DFT results

Calculations on vanadium replacing Al in zinc-blende aluminium arsenide in F-43m (net spin moment: 2 μB for charge 0, 3 μB for charge -1) with HISS (remark: from an extrapolated curve; such barriers missed their lab check, and real ones can be far lower) yield a classical electron capture barrier at charge 0 from the configuration coordinate diagram of 0.30 eV and a classical hole trapping barrier from configuration-coordinate potential energy curves, defect charge -1 before capture of 1.97 eV.